Simulation summary

HSE06 gives Mg₂SSe(010) surface (space group Pmmn, #59) (t_film = 21.3 Å) a theoretical smallest direct gap of 3.122 eV.

r2SCAN+SOC predicts that the (11-20) surface of Mo2C (space group R-3m) (8.9 Å film) has a density of states within about 0.2 eV of the Fermi level of 0.753 states/eV per atom.